Calculated properties

compound & space group & functional & result \\
\hline
TiMoB$_2$ & Amm2, No. 38 & r2SCAN meta-GGA & elastic constant (C44) 223 GPa; elastic constant (C55) 215 GPa; elastic constant (C66) 261 GPa \\
Al$_3$Ge & Pm$\bar{3}$m, No. 221 & r2SCAN meta-GGA & elastic constant (C11) 87.6 GPa; elastic constant (C12) 78.0 GPa; elastic constant (C44) 25.1 GPa \\
gamma-manganous sulfide & - & r2SCAN meta-GGA & elastic constant (C11) 82.4 GPa; elastic constant (C12) 47.4 GPa; elastic constant (C13) 45.9 GPa; elastic constant (C33) 98.4 GPa; elastic constant (C44) 15.2 GPa \\
Bi3FeO7 & P21 & r2SCAN+U & elastic constant (C11) 164 GPa; elastic constant (C12) 85.0 GPa; elastic constant (C13) 73.8 GPa; elastic constant (C22) 173 GPa; elastic constant (C23) 65.8 GPa; elastic constant (C33) 140 GPa \\